Computed values

| Compound | Case | Functional | Remark | Binding energy of occupied level 20 (counted from the highest, with levels of like energy grouped) [eV] | Binding energy of occupied level 21 (counted from the highest, with levels of like energy grouped) [eV] |
|---|---|---|---|---|---|
| gaseous AlCl2(OPh) | name: dichloro(phenoxo)aluminium | G0W0@ωB97X-D3(BJ)//ωB97X-D3(BJ) | not checked against measurements | 26.4 | 31.6 |